According to r2SCAN meta-GGA, the recoil ejection of SiF(NH2) from the surface of NH2/NH-terminated a-Si3N4, reconstructed, then dosed with HF at 3.4 nm⁻² (COM kick to SiF(NH2) along the outward normal, 2 Si-N bonds to slab, group's Si at depth 2.02 Å from topmost atom, A_cell = 1.16 nm², T = 0 K) (remark: a learned potential made the glass) has a mean d_Si-N to the surface prior to the kick of 1.70 Å, a pre-kick Si-F bond length in the group of 1.60 Å, a pre-kick Si-N bond length in the group of 1.69 Å, an average length of the N-H bonds within the group before the kick of 1.02 Å, a total Bader charge of the group before recoil of 1.53 e and a Bader effective charge of the struck silicon atom before momentum transfer of 3.14 e.